DFT results

- LuY2O4I (space group C2/m): HSE06 hybrid DFT cell volume per atom 17.5 Å3/atom
- NaCl-type manganese mononitride, double counting: fixed, kelvin: 600: PBEsol+DMFT at 600 K with a fixed double counting magnetic-ion PDOS normalized to the total DOS at the poorer DMFT gap edge (0 when the gap is absent or determined by a wide band) 0.0 %, site-averaged persistent magnetic moment μ_Mn in DMFT 3.4 μ_B
- CsPaF6 (space group P-31c): HSE06 hybrid DFT computed minimum vertical gap between the valence and conduction bands 6.81 eV
- magnesium metaborate (space group I-4): r2SCAN meta-GGA formation enthalpy -2.71 eV per atom
- CoRh3C (space group Pm-3m): r2SCAN meta-GGA magnetic moment per atom 0.00 μB per atom
- LiFeCl4 (space group P2_1/c): a study of an altermagnet's splitting in HSE06 (with r2SCAN+U+rVV10's k-mesh correction) average altermagnetic splitting ⟨ΔE⟩ from HSE06 0.037 eV
- Li4OsTaO7 (space group P1): r2SCAN meta-GGA volumetric mass density 6.59 g/cm^3, energy of cohesion 5.45 eV per atom
- Re2FeCoB2 (space group Pmc21): r2SCAN meta-GGA maximum local moment m_max 2.07 μ_B, volume magnetization μ0M 0.00 T, abs(P(EF)) 0.0 %, E(lowest non-FM order) − E(FM) -27 meV per magnetic atom
- KNaHf2O5 (space group Cmcm): r2SCANh magnetic moment per atom 0.00 μB per atom
- LiYMgPt (space group F-43m): r2SCAN meta-GGA magnetic moment per atom 0.00 μB per atom
- Ba2Rh4GaSb (space group P-3m1): r2SCAN+rVV10 cell volume per atom 23.9 Å3/atom
- Mg7Zn (space group C2/m): r2SCAN meta-GGA volumetric mass density 2.29 g/cm^3, energy of cohesion 1.66 eV per atom, electronic density of states at the Fermi level N(EF) 0.348 per eV per atom
- Sr2CoSbO6 (space group P-1), double counting: following, kelvin: 600: PBEsol+DMFT at 600 K, paramagnetic DMFT band gap in the paramagnetic phase 3.0 eV, largest long-lived local moment of the paramagnet along a single axis from dynamical mean-field theory 3.7 μ_B, maximum instantaneous local moment along a single axis (DMFT) 3.73 μ_B
- ScP3O9 (space group Cc): DD-r2SCANH DD-r²SCANH direct–fundamental gap difference Eg,dir − Eg 0.00 eV
- defect chalcopyrite mercury gallium telluride: HSE06 hybrid DFT computed energy band gap 1.53 eV
- Si2AsH7 (space group Cmc2_1): r2SCAN+D4 computed minimum vertical gap between the valence and conduction bands 4.16 eV
- LiSrP (space group P6_3/mmc): the Wannier-Mott model (on r2SCAN's masses and permittivity) computed exciton binding energy included in the optical gap 0.05 eV
- SrZnGe (space group P6_3/mmc): r2SCAN meta-GGA volumetric mass density 5.08 g/cm^3, energy of cohesion 2.99 eV per atom, electronic density of states at the Fermi level N(EF) 0.282 per eV per atom
- Rb3LiBe2F8 (space group P-3m1): HSE06 hybrid DFT computed minimum vertical gap between the valence and conduction bands 9.50 eV
- WHg2P2S2 (space group P3m1): r2SCAN+rVV10 formation enthalpy -0.36 eV per atom
- TiNi2Si2 (space group I4/mmm): r2SCAN meta-GGA formation enthalpy -0.65 eV per atom
- Nb2Pd2In (space group P4/mbm): r2SCAN meta-GGA volumetric mass density 9.64 g/cm^3, energy relative to competing phases 198 meV/atom, energy of cohesion 4.87 eV per atom, electronic density of states at the Fermi level N(EF) 0.48 per eV per atom
- ZnBeVN3 (space group Cc): r2SCAN+rVV10 volumetric mass density 4.68 g/cm^3, energy relative to competing phases 31 meV/atom, energy of cohesion 5.03 eV per atom
- FeNbCl6 (space group P1): r2SCAN+U computed energy band gap 0.57 eV
- Sr3Al2N4 (space group Pnna): HSE06 hybrid DFT magnetic moment per atom 0.00 μB per atom
- Ca2Mg(BO3)2 (space group C2/m): r2SCAN+rVV10 formation enthalpy -3.10 eV per atom
- TlGdSe2 (space group R-3m): r2SCAN meta-GGA cell volume per atom 29.7 Å3/atom
- lithium perchlorate (space group I-4): HSE06 hybrid DFT computed minimum vertical gap between the valence and conduction bands 8.35 eV, volumetric mass density 1.82 g/cm^3 [measured: LiClO4 (orthorhombic, Pnma): density = 2.428 g/cm³]
- Rb2CdBr2F2 (space group I4/mmm): an optimally tuned hybrid with spin-orbit coupling computed energy band gap 6.66 eV
- cubic perovskite CaCoO3: r2SCAN meta-GGA maximum local moment m_max 2.09 μ_B, volume magnetization μ0M 0.62 T, abs(P(EF)) 71 %, E(lowest non-FM order) − E(FM) 92.8 meV per magnetic atom
- Na5Te3 (space group I4/m): r2SCAN meta-GGA computed energy band gap 0.00 eV
- Rb2HgZnF6 (space group Fm-3m): an optimally tuned hybrid (PBE-based) tuned short-range Hartree–Fock exchange fraction 39.2 %, spread Ω of the Wannier function used in the optimal tuning 0.72 Å²